First-principles data

Calculations on C on O's site next to Hf on Zr's site in monoclinic ZrO2 [P21/c] (charge +3, spin 1/2, on the O site with 3 Zr at a mean 2.09 Å, about C1 symmetry, nucleus: Zr with 7 O at 2.09 to 2.23 Å, 2.92 Å from the atom with the most spin) with PBEsol on HSE06 geometries (remark: the isotropic part lacks core polarization) yield an axial ⁹¹Zr hyperfine coupling b (A∥ = a + 2b) of -2.17 MHz.